Formula, Symmetry, Case, Theory, Longest distance from Ti to its first shell of neighbours [Å], Mean transverse strain [%]
TiO2(B), C2/m, +1.2% uniaxial strain along [001], DFT-PBE, 2.186, -0.363